DFT results

At the r²SCAN+rVV10 level, SiHCl3 precursor or reactant on an unpassivated β-Ga2O3(010) surface (coverage 0.73 per nm², intact) (remark: the surface is metastable, as it has a lower form; at best metastable, as a reacted form is lower in r2SCAN+rVV10) shows a shortest Cl(adsorbate)-Ga(surface) bond length of 2.30 Å, a shortest Si(adsorbate)-O(surface) bond length of 1.79 Å, a shortest H(adsorbate)-Ga(surface) bond length of 1.74 Å, a largest Δd(Si-Cl) on adsorption of 0.279 Å and a largest Δd(Si-H) on adsorption of 0.144 Å.

According to r²SCAN+rVV10, HfCl4 adsorbed on bare GaN(10-10) (coverage 1.01 per nm², intact) has a shortest Cl(adsorbate)-Ga(surface) bond length of 2.36 Å, a shortest Hf(adsorbate)-N(surface) bond length of 2.10 Å and a largest Δd(Hf-Cl) on adsorption of 0.339 Å.